Computed values

Q: What does BEEF-vdW give for NiSbTe (P3m1)?
A: The incompressibility is 37 GPa.